CeFe6Pd9 (space group #166)
functional: DFT (r2SCAN)
volume: 15 Å³/atom

Sr2ScVO6 (space group #87)
functional: DFT (r2SCAN)
volume: 12 Å³/atom